Task: estimate the HSE06 result for monoclinic BaSrAg2Au2Sn2Se8 (P2, No. 3) (+2% (001) biaxial strain).
Answer: maximum distance from Se to its first-shell neighbors 2.579 angstrom and out-of-plane strain normal to (001) -3.319 %